Simulation summary

crystal & space group & method & result \\
\hline
Gd$_3$Au$_3$Bi$_4$ & I$\bar{4}$3d & r²SCAN+rVV10 & E$_f$ -0.77 eV/atom \\
La$_8$CuMn$_7$O$_{24}$ & Pm$\bar{3}$m & r²SCAN+U & calculated band gap E$_g$ of the nonmetallic spin channel 2.24 eV \\
CaMg$_2$AgAu$_4$ & R$\bar{3}$m & DFT-r2SCAN & bandgap calculated with spin–orbit coupling (SOC) 0.00 eV \\
La$_2$Ni$_3$RuGa$_4$ & P$\bar{4}$m2 & DFT-r2SCAN & partial DOS of La 5d states at E$_F$ per eV and La atom 0.69; partial DOS of La 4f states at E$_F$ per eV and La atom 0.072; partial DOS of Ni 3d states at E$_F$ per eV and Ni atom 0.41; partial DOS of Ru 4d states at E$_F$ per eV and Ru atom 0.44; partial DOS of Ga 4s states at E$_F$ per eV and Ga atom 0.036; partial DOS of Ga 4p states at E$_F$ per eV and Ga atom 0.44 \\